Cs2CoSe2 [Ibam] by r2SCAN+rVV10 and HSE06 → high-frequency dielectric constant 4.20, lattice contribution to the static dielectric constant 3.09, refractive index 2.05, birefringence 0.241, electronic zero-frequency reflectivity R(0) 0.118, electronic polarizability αe 21.1 Å³ per formula unit
Rb2NaCrF6 [Fm-3m] by HSE06 → high-frequency dielectric constant 2.14, refractive index 1.46, birefringence 0.000, electronic zero-frequency reflectivity R(0) 0.035, electronic polarizability αe 9.74 Å³ per formula unit
Pr2Ta2O7Cl2 [C2/m] by r²SCAN → high-frequency dielectric constant 4.53, lattice contribution to the static dielectric constant 20.5, refractive index 2.13, birefringence 0.077, electronic zero-frequency reflectivity R(0) 0.130, electronic polarizability αe 25.0 Å³ per formula unit
KMgSb [P4/nmm] by r2SCAN and r2SCAN+rVV10 → high-frequency dielectric constant 6.57, lattice contribution to the static dielectric constant 4.23, refractive index 2.56, birefringence 0.341, electronic zero-frequency reflectivity R(0) 0.192, electronic polarizability αe 14.6 Å³ per formula unit
Ca3Sn2O7 [Cmc21] by r²SCAN → high-frequency dielectric constant 3.74, lattice contribution to the static dielectric constant 9.76, refractive index 1.93, birefringence 0.017, electronic zero-frequency reflectivity R(0) 0.101, electronic polarizability αe 17.8 Å³ per formula unit
Ba2GeSe2S2 [P21/m] by HSE06 → high-frequency dielectric constant 4.90, refractive index 2.21, birefringence 0.061, electronic zero-frequency reflectivity R(0) 0.143, electronic polarizability αe 27.4 Å³ per formula unit
CrSnSbO6 [P42nm] by HSE06 → high-frequency dielectric constant 4.20, refractive index 2.05, birefringence 0.129, electronic zero-frequency reflectivity R(0) 0.118, electronic polarizability αe 12.5 Å³ per formula unit
AgB2O4 [I-42d] by HSE06 → high-frequency dielectric constant 4.04, refractive index 2.01, birefringence 0.070, electronic zero-frequency reflectivity R(0) 0.113, electronic polarizability αe 8.28 Å³ per formula unit
Ba2ScO3F [I4mm] by HSE06 → high-frequency dielectric constant 3.48, refractive index 1.87, birefringence 0.034, electronic zero-frequency reflectivity R(0) 0.091, electronic polarizability αe 12.6 Å³ per formula unit
half-Heusler TaFeSb [F-43m] by r²SCAN → high-frequency dielectric constant 19.4, lattice contribution to the static dielectric constant 14.8, refractive index 4.40, birefringence 0.000, electronic zero-frequency reflectivity R(0) 0.397, electronic polarizability αe 10.6 Å³ per formula unit
BaCa2S3 [P-3m1] by r2SCAN and r2SCAN+rVV10 → high-frequency dielectric constant 4.64, lattice contribution to the static dielectric constant 6.98, refractive index 2.15, birefringence 0.017, electronic zero-frequency reflectivity R(0) 0.134, electronic polarizability αe 20.3 Å³ per formula unit
TaMnRuSn [F-43m] by HSE06 → high-frequency dielectric constant 19.5, refractive index 4.42, birefringence 0.000, electronic zero-frequency reflectivity R(0) 0.398, electronic polarizability αe 12.5 Å³ per formula unit
MgCdTeSe [Cc] by r2SCAN and r2SCAN+rVV10 → high-frequency dielectric constant 5.65, lattice contribution to the static dielectric constant 2.82, refractive index 2.38, birefringence 0.008, electronic zero-frequency reflectivity R(0) 0.166, electronic polarizability αe 17.6 Å³ per formula unit
SrMnHfN3 [P21/m] by r2SCAN+U and HSE06 → high-frequency dielectric constant 6.29, lattice contribution to the static dielectric constant 25.4, refractive index 2.51, birefringence 0.595, electronic zero-frequency reflectivity R(0) 0.185, electronic polarizability αe 15.0 Å³ per formula unit
Na2CO3 [C2/m] by r²SCAN (remark: has imaginary modes) → high-frequency dielectric constant 2.27, refractive index 1.51, birefringence 0.145, electronic zero-frequency reflectivity R(0) 0.041, electronic polarizability αe 4.79 Å³ per formula unit, highest infrared-active longitudinal optical mode frequency 1569 cm^-1; vs lab value: refractive index 1.5 (powder)
ThCu2P2 [P-3m1] by r²SCAN → high-frequency dielectric constant 20.9, lattice contribution to the static dielectric constant 8.84, refractive index 4.57, birefringence 0.309, electronic zero-frequency reflectivity R(0) 0.411, electronic polarizability αe 18.7 Å³ per formula unit